| Compound | Symmetry | Method | Result |
|---|---|---|---|
| NiCr2Se2S2 | C2/m | r2SCAN | energy above the lowest-energy combination of other phases 22 meV per atom |
| Ta2NbN5 | Cmcm | r2SCAN | energy above the lowest-energy combination of other phases 5 meV per atom |
| silver tantalate | P-1 | r2SCAN | energy above the lowest-energy combination of other phases 47 meV per atom |
| CsRuPt$_3$P$_2$ | P4/nmm | r2SCAN | energy above the lowest-energy combination of other phases 47 meV per atom; density of states at the Fermi level 0.33 per eV per atom |